DFT results

Task: estimate the GGA-PBEsol result for zincite (zinc oxide) ([11$\bar{2}$0] axis strained uniaxially by -0.5%).
Answer: lowest zone-center optical phonon frequency (negative if imaginary) 93.98 cm^-1

Task: estimate the GGA-PBEsol result for Cd2Sn2S3Se (P1) (on the lattice of Pb2Sn2S3Se).
Answer: calculated band gap 0.68 eV

Q: What does GGA-PBE give for In$_2$Pd$_3$Ag$_3$Au$_2$ (Pm) (ordered Pm structure with 42% unlike-atom pairs) (remark: doubtful: it includes the strain energy of another functional's geometry)?
A: The total energy with respect to the Pm configuration with 67% unlike-atom pairs is -35.49 meV per atom.

Q: What does SevenNet-l3i5 (machine-learned potential) give for silver niobate (R$\bar{3}$)?
A: The ΔE$_f$ is -1.77 eV/atom.

Q: What does GFN1-xTB (tight binding) give for SnSi$_5$Ge$_6$ (Cm) ([100] axis strained uniaxially by -1.2%)?
A: The average volume per atom is 23.7 Å³/atom.

Q: What does GGA-PBEsol give for AlInSb$_2$ (P$\bar{4}$m2)?
A: The bulk elastic modulus is 48 GPa.

Q: What does PET-OMAD-S (machine-learned potential) give for GaAl$_4$ScN$_6$ (P3m1)?
A: The lowest zone-center optical phonon frequency (negative if imaginary) is 86.27 cm^-1.

Q: What does MACE-MPA-0 (machine-learned potential) give for Zn$_2$MgO$_3$ (P3m1) (ordered P3m1 structure with 33% unlike-atom pairs)?
A: The average volume per atom is 12.3 Å³/atom.

Q: What does r²SCAN give for titanium monofluoride (P6$_3$/mmc) (10 GPa)?
A: The N(E) within ~0.2 eV of E$_F$ is 0.703 states/eV per atom.

Task: estimate the GGA-PBE result for Ta$_4$Ti$_4$CN$_7$ (Amm2).
Answer: N(E) within ~0.4 eV of E$_F$ 0.402 states/eV per atom

Task: estimate the MACE-MPA-0 (machine-learned potential) result for TaZnB4 (Pmmm) (remark: doubtful: it relaxed to a cell whose proportions differ from the given one's by over 8%).
Answer: lowest zone-center optical phonon frequency (negative if imaginary) -106.0 cm^-1

Q: What does PET-OMat-S (machine-learned potential) give for LaAu$_3$GeAl (P2/m)?
A: The ΔE$_f$ is -0.57 eV/atom.